Crystal, Symmetry, Case, Functional, Remark, Result
Rh2CoSe6, C2/m, "(110) surface, 7.2 Å film", DFT-HSE06, -, calculated band-gap energy 0.00 eV
Cr3Si-type Ti3Pt, -, "Y_{Pt} defect, Y doping level: 25%", AM05, "doubtful: the average over energy may be far from the value at the Fermi level itself, and can even change the other way", DOS within ~0.4 eV of EF 1.299 states/eV per atom
Ba3Mn3Zn3Se8S, Cm, far configuration, r2SCAN+rVV10, not the ground state, net spin magnetic moment per cell 30 μ_B; maximum local spin moment 4.603 μ_B
B3N2As, P3m1, "B_{As}⁰ defect (site 1 of 2), 48-atom supercell", AM05, -, DOS within ~0.4 eV of EF 0.073 states/eV per atom
Ag6ZnGa5, C2/m, -, PET-OMAD-S (machine-learned potential), -, ΔHf -0.04 eV/atom
Ir3RhAl4, I4/mmm, "Zn substituting for Al, 1 in 16", DFT-HSE06, -, substitutional energy 0.89 eV
ordered Sn0.5Ge0.5Si2N4, I-4, "Ge_{i}⁰ defect, 28-atom cell, μi = μi(pure element)", DFT-r2SCAN, -, formation enthalpy 7.45 eV
Mo3Ge4Si2, C2/m, "V_{Mo}⁰ defect (next to 5 Ge and 5 Si), 27-atom supercell", DFT-HSE06, -, DOS within ~0.4 eV of EF 0.102 states/eV per atom
ordered In0.25Al0.75As, P3m1, "(11-20) slab, thickness t = 6.1 Å", DFT (LDA), doubtful: it includes the strain energy of another functional's geometry, γ_surf 0.81 J/m²
SnGe2SSe2, P1, "neutral S-on-Se antisite (site 3 of 4), 36-atom cell, from the pure elements", DFT (LDA), doubtful: it includes the strain energy of another functional's geometry, formation enthalpy -0.27 eV
ScZrGe4, Amm2, "(010) surface, 7.6 Å film", DFT-PBEsol, -, vacuum work function 4.34 eV
Ni4ZnAl3, P4/mmm, -, SevenNet-0 (machine-learned potential), without LO-TO splitting, highest Γ-point phonon frequency 327 cm⁻¹
NbWMo2Si8, I4/mmm, -, WC, -, DOS within ~0.4 eV of EF 0.236 states/eV per atom
Sc2TiB6, P6/mmm, "(10-10) slab, thickness t = 13.9 Å", DFT-HSE06, -, DOS within ~0.2 eV of EF 0.235 states/eV per atom
Sc2GeTe, P63/mmc, -, DFT-PBEsol, -, DOS within ~0.4 eV of EF 0.297 states/eV per atom
Zr4Co3NiBi4, P-43m, -, MACE-MPA-0 (machine-learned potential), -, bulk elastic modulus 142 GPa